* Sr2BiF2 (strontium bismuth fluoride) (space group No. 139), (101) slab, 15.5 Å film: hybrid DFT (HSE06) (remark: doubtful) work function 2.0 eV
* BaGdAuSe3 (barium gadolinium gold selenide) (space group No. 63), neutral Au-site vacancy (V_Au), 36-atom cell, from the pure elements: DFT-PBEsol formation energy 0.6 eV